DFT results

SnCd2Mg (space group P4/mmm, #123) | r²SCAN | softest optical mode frequency at q = 0 (negative if unstable) 59.76 cm-1
In2At3 (space group I41/amd, #141) | PET-MAD-S 1.6 (machine-learned potential) | atomic volume 41.8 Å^3/atom